Computed values

According to r2SCAN, Mg8Rh2Ag [C2/m] has an EFG tensor eigenvalue V_zz for Rh of -1.07 ×10²¹ V/m², an asymmetry parameter of the electric field gradient at Rh of 0.20, an EFG tensor eigenvalue V_zz for Ag of -3.53 ×10²¹ V/m² and an asymmetry parameter of the electric field gradient at Ag of 0.76. At the r2SCAN level, Pd7AgGa2 [I4/mmm] shows an EFG tensor eigenvalue V_zz for Ag of 0.57 ×10²¹ V/m², an asymmetry parameter of the electric field gradient at Ag of 0.00, an EFG tensor eigenvalue V_zz for Ga of -0.15 ×10²¹ V/m², an asymmetry parameter of the electric field gradient at Ga of 0.00, a magnitude of the Ga quadrupole coupling constant of 0.618 MHz and a highest nuclear quadrupole resonance frequency of gallium of 0.309 MHz. At the r2SCAN level, GeO2 [C222_1] shows an EFG tensor eigenvalue V_zz for Ge of 0.97 ×10²¹ V/m², an asymmetry parameter of the electric field gradient at Ge of 0.83, a magnitude of the Ge quadrupole coupling constant of 4.59 MHz and a highest nuclear quadrupole resonance frequency of germanium of 0.720 MHz. At the r2SCAN+rVV10 level, Rb3Y2CrSe6 [C2/m] shows an EFG tensor eigenvalue V_zz for Y of 2.51 ×10²¹ V/m², an asymmetry parameter of the electric field gradient at Y of 0.06, an EFG tensor eigenvalue V_zz for Cr of -0.40 ×10²¹ V/m², an asymmetry parameter of the electric field gradient at Cr of 0.78, a magnitude of the Cr quadrupole coupling constant of 1.45 MHz and a highest nuclear quadrupole resonance frequency of chromium of 0.797 MHz. According to r2SCAN, Zr2VZnN [P4/mmm] has an EFG tensor eigenvalue V_zz for N of -1.63 ×10²¹ V/m², an asymmetry parameter of the electric field gradient at N of 0.00, a magnitude of the N quadrupole coupling constant of 0.805 MHz and a highest nuclear quadrupole resonance frequency of nitrogen of 0.604 MHz. According to r2SCAN, Np3Rh4P4 [Immm] has an EFG tensor eigenvalue V_zz for Rh of -4.07 ×10²¹ V/m² and an asymmetry parameter of the electric field gradient at Rh of 0.45. According to r2SCAN, ScZrN [P3m1] has an EFG tensor eigenvalue V_zz for Sc of -1.00 ×10²¹ V/m², an asymmetry parameter of the electric field gradient at Sc of 0.00, a magnitude of the Sc quadrupole coupling constant of 5.31 MHz, a highest nuclear quadrupole resonance frequency of scandium of 1.14 MHz, an EFG tensor eigenvalue V_zz for Zr of 3.56 ×10²¹ V/m² and an asymmetry parameter of the electric field gradient at Zr of 0.00. At the r2SCAN level, Zr2Ta4Al3C3 [C2/c] shows an EFG tensor eigenvalue V_zz for Zr of 4.45 ×10²¹ V/m², an asymmetry parameter of the electric field gradient at Zr of 0.34, a magnitude of the Zr quadrupole coupling constant of 19.0 MHz and a highest nuclear quadrupole resonance frequency of zirconium of 5.56 MHz.